First-principles data

We ran HISS on substitutional N paired with C in an interstitial position in silicon (spin magnetic moments of 0 and 1 μB in charge states +1 and 0, respectively) (remark: such values missed their lab check) and found that its vertical photoluminescence energy for electron capture at charge +1 is 0.61 eV, its vertical electron photoionization energy of the defect in charge state 0 is 1.09 eV, its vertical emission energy for radiative capture of a hole by the defect in charge state 0 is 0.34 eV and its vertical photoionization energy for hole emission from charge state +1 is 0.82 eV.
When substitutional Ba on the Hf site paired with H in an interstitial position in m-hafnium oxide (spin magnetic moments of 1 and 0 μB in charge states -2 and -3, respectively) is calculated with HSE06 (remark: one charge is never the lowest (negative U); such energies were too low in their lab check), the vertical photoluminescence energy for electron capture at charge -2 is 1.24 eV and the vertical electron photoionization energy of the defect in charge state -3 is 4.65 eV.
When Cd on Zr's site in monoclinic ZrO2 [P21/c] (net spin 1 μB at charge -1 and 0 μB at charge -2) is calculated with DD-r2SCAN (remark: one charge is never the lowest (negative U); such values missed their lab check), the vertical photoluminescence energy for electron capture at charge -1 is 3.20 eV and the vertical electron photoionization energy of the defect in charge state -2 is 5.60 eV.
When substitutional Ge on the Si site paired with a Si vacancy in 4H-silicon carbide (hh configuration (hexagonal Si site + hexagonal Si site), total magnetic moment 2 μB for q = 0 and 3 μB for q = -1, metastable configuration for q = 0) is calculated with DD-r2SCAN (remark: the same atoms are lower as another defect; may be a broken-symmetry spin state; the pair isn't bound at some charges; such values missed their lab check), the vertical photoluminescence energy for electron capture at charge 0 is 1.80 eV, the vertical electron photoionization energy of the defect in charge state -1 is 2.28 eV, the vertical emission energy for radiative capture of a hole by the defect in charge state -1 is 1.23 eV and the vertical photoionization energy for hole emission from charge state 0 is 1.71 eV.
We ran r²SCAN on Mo on Ti's site in rutile TiO2 [P42/mnm] (net spin 2 μB at charge 0 and 3 μB at charge -1, in a metastable form at charge 0) (remark: depends on the cell's size; the host also self-traps holes; such energies were too low in their lab check) and found that its vertical emission energy for radiative capture of a hole by the defect in charge state -1 is 1.49 eV.
We ran HISS on substitutional F on the O site paired with an In vacancy in cubic indium oxide (In site with 6 O ligands, mean bond length 2.19 Å, net spin moment 2 μB when the charge is +2 and 1 μB when it is +1) (remark: the same atoms are lower as another defect; such values missed their lab check) and found that its vertical photoluminescence energy for electron capture at charge +2 is 1.16 eV.
We ran DD-r2SCAN on substitutional In in cubic diamond (carbon) (spin magnetic moments of 2 and 1 μB in charge states +1 and 0, respectively) (remark: such values missed their lab check) and found that its vertical photoluminescence energy for electron capture at charge +1 is 4.51 eV, its vertical electron photoionization energy of the defect in charge state 0 is 4.90 eV, its vertical emission energy for radiative capture of a hole by the defect in charge state 0 is 0.69 eV and its vertical photoionization energy for hole emission from charge state +1 is 1.07 eV.
We ran DD-r2SCAN on Cu in an interstitial position in corundum (alumina) (spin magnetic moments of 1 and 0 μB in charge states 0 and -1, respectively, metastable in charge state 0) (remark: one charge is never the lowest (negative U); such values missed their lab check) and found that its vertical photoluminescence energy for electron capture at charge 0 is 0.12 eV, its vertical electron photoionization energy of the defect in charge state -1 is 4.81 eV, its vertical emission energy for radiative capture of a hole by the defect in charge state -1 is 5.34 eV and its vertical photoionization energy for hole emission from charge state 0 is 10.03 eV.
When substitutional P on the Al site in aluminum nitride (spin magnetic moments of 1 and 0 μB in charge states -1 and -2, respectively) is calculated with DD-r2SCAN (remark: one charge is never the lowest (negative U); such values missed their lab check), the vertical photoluminescence energy for electron capture at charge -1 is 0.56 eV, the vertical electron photoionization energy of the defect in charge state -2 is 2.52 eV, the vertical emission energy for radiative capture of a hole by the defect in charge state -2 is 4.13 eV and the vertical photoionization energy for hole emission from charge state -1 is 6.09 eV.
We ran HISS on substitutional Fe on the Ga site paired with a N self-interstitial in gallium nitride (spin magnetic moments of 4 and 3 μB in charge states +2 and +1, respectively) (remark: may be a broken-symmetry spin state; such values missed their lab check) and found that its vertical photoluminescence energy for electron capture at charge +2 is 2.20 eV and its vertical photoionization energy for hole emission from charge state +2 is 1.86 eV.